First-principles data

EtOH adsorbed on hydroxylated α-Al2O3(0001), with 5.1 terminal OH and 5.1 bridging OH per nm², not dissociated, surface concentration 0.73E14 cm-2 by r2SCAN+rVV10 (remark: a bond of the surface opens) => shortest bond from adsorbate O to surface Al 1.99 Å, shortest hydrogen-to-acceptor distance, O-H···O, with the H from the adsorbate 1.91 Å, largest change in O–H bond distance upon adsorption 0.028 Å, largest change in C–O bond distance upon adsorption 0.025 Å